{"formula": "interstitial H near the interface of amorphous La2O3 on amorphous SiO2", "case": "5.3 Å into the amorphous La2O3 from interface 2, bonded to 1 O at charge +1, bonded to 3 La at charge -1", "xc": "TASK", "remark": "one site in one model; not converged with the cell's size; the same calculation in HSE06 missed its lab check", "defect level (+1/-1) above E_V of a-La2O3 [eV]": 2.87}